Zn4Hg4S4Te3Se in P3m1
functional: HSE06
remark: doubtful: it includes the strain energy of another functional's geometry
energy of mixing from ZnHgSSe and ZnHgSTe in the P3m1 structure: 1.530 meV/atom

MnFeNi in P3m1
functional: MEAM (force field)
elastic constant C44: 43.64 GPa
Poisson's ratio (Hill average): 0.349
longitudinal speed of sound in a polycrystal: 5.458 km/s
transverse speed of sound in a polycrystal: 2.631 km/s
elastic Debye temperature: 387.3 K

InScN2 in P3m1, (11-20) surface, 7.1 Å film
functional: PBEsol
electron affinity: 3.30 eV

WMo2 in Fmmm, (001) surface, 20.0 Å film
functional: PET-OMAD-S (machine-learned potential)
surface energy: 3.00 J/m²

Mg4CdSe5 in R3m, (11-20) surface, 8.5 Å film
functional: PET-MAD-S 1.6 (machine-learned potential)
surface energy: 0.50 J/m²

SrCdGeTe4, film, in (100) orientation,, thickness t ≈ 13 Å (ordered-cell indices), Se substitution at the outermost Te sites
functional: PBEsol
electron affinity: 4.73 eV

Li2FCl(11-20) surface in P3m1, t_film = 10.7 Å
functional: r2SCAN
electron affinity: 1.31 eV

TaNbO5 in Pmc21, neutral O vacancy (next to 1 Nb and 1 Ta), 28-atom cell, from the pure elements
functional: PBE
remark: doubtful: it includes the strain energy of another functional's geometry
formation energy: 5.43 eV

Ta2TiVSe8 in C2/m
functional: PET-OMat-S (machine-learned potential)
volume: 22.1 Å³ per atom

PtVSi(10-10) surface in P6_3/mmc, t_film = 3.6 Å
functional: PBEsol
density of states within about 0.2 eV of the Fermi level: 1.093 states/eV per atom
largest spin moment on one atom: 0.000 μB

zircon-type LaVO4, Sn_V defect, 1 of 6 replaced
functional: LDA
remark: doubtful
net spin moment of the cell: 0.999 μB

LaScTe in P4/nmm
functional: r2SCAN
density of states within about 0.2 eV of the Fermi level: 0.816 states/eV per atom

Zr5SiSb3 in P6_3/mcm
functional: PBE
density of states within about 0.4 eV of the Fermi level: 0.440 states/eV per atom

Zn3Al2S6 in R3
functional: PET-OMat-S (machine-learned potential)
formation energy: -0.93 eV per atom

LiNaS in F-43m
functional: LDA
volume: 18.6 Å³ per atom

InAlNSb in P3m1
functional: AM05
density of states within about 0.2 eV of the Fermi level: 0.234 states/eV per atom